First-principles data

When tetragonal CoMnO₂ (No. 122) is calculated with r²SCAN+U, the ΔG_OH* is 0.56 eV.
When triclinic nickel metavanadate is calculated with r²SCAN+U, the ΔG_OH* is 2.58 eV, the OER overpotential is 1.35 V and the ΔG(OH* → O*) is 2.36 eV.
We ran r²SCAN+U with 0 eV on Fe on orthorhombic SrCdFeGaO₅ (No. 19) (u: Fe 0) and found that its ΔG_OH* is -0.05 eV.
When monoclinic CaMnGeO₄ (No. 14) is calculated with r²SCAN+U, the ΔG_OH* is 0.03 eV, the OER overpotential is 0.69 V, the ΔG(OH* → O*) is 1.92 eV and the abs(ΔG_O* − ΔG_OH* − 1.6 eV) is 0.32 eV.